Computed values

Crystal  Space group  Functional  Remark  Result  lab value
Rb₂PtS₅  No. 11  DFT-HSE06  -  calculated least direct gap 1.92 eV  -
NaFe₂S₃  No. 11  DFT-HSE06  -  calculated least direct gap 2.53 eV  -
TlCl  P63/mmc  DFT-HSE06  -  calculated least direct gap 2.82 eV  TlCl (Pm-3m): smallest direct gap = 3.42 eV
PdIF  No. 107  DFT-HSE06  -  calculated least direct gap 1.33 eV  -
DyB2O4I  P-1  r2SCAN+rVV10  4f levels left out  calculated least direct gap 4.16 eV  -
cubic K₂GeF₆  -  PBE0  -  calculated least direct gap 9.51 eV; density 3.04 g/cm³; energy above competing phases -57 meV/atom  density = 3.01 g/cm³ (cubic)
CsRbS  No. 62  DFT-HSE06  -  calculated least direct gap 3.32 eV  -
KLi₂Sb  No. 166  DFT-r2SCAN  -  calculated least direct gap 1.08 eV  -
Bi₂FeO₂F₄  No. 64  r2SCAN+U  -  calculated least direct gap 0.79 eV  -
NaInTeSe  No. 194  DFT-HSE06  -  calculated least direct gap 1.01 eV  -
Bi₂S₃  No. 166  HSE06+D3  -  calculated least direct gap 1.11 eV; density 6.90 g/cm³; energy above competing phases 49 meV/atom  Bi2S3 (Pnma): smallest direct gap = 1.7 eV (electrodeposited film); Bi2S3 (bismuthinite, Pnma): density = 6.8 g/cm³ (specific gravity of mineral)
BaAu₂O₄  No. 88  DFT-HSE06  -  calculated least direct gap 3.16 eV  -